orthorhombic AgCdAsO$_4$ in Fdd2 | r2SCAN | electron effective mass along b: 0.27 m0 | electron effective mass along the a axis: 0.32 m0 | electron effective mass along c: 0.33 m0
tetragonal K$_3$AmF$_8$ in I4/mmm | r2SCAN | in-plane (ab) electron effective mass: 18 m0
monoclinic Rb$_2$BaMgCl$_6$ in P2$_1$/c | r²SCAN+rVV10 | electron effective mass perpendicular to the bc plane: 0.41 m0 | electron effective mass along b: 0.41 m0 | electron effective mass along c: 0.42 m0
Ni2FePaO6 in R3 | r²SCAN+U | in-plane (ab) electron effective mass: 28 m0 | electron effective mass along c: 16 m0